Simulation summary

Ca4PtAg [No. 15]; DFT-PBEsol; E_f -0.4 eV atom⁻¹
Si13C [Imm2]; DFT (LDA) (remark: doubtful: it includes the strain energy of another functional's geometry); E_f 0.1 eV atom⁻¹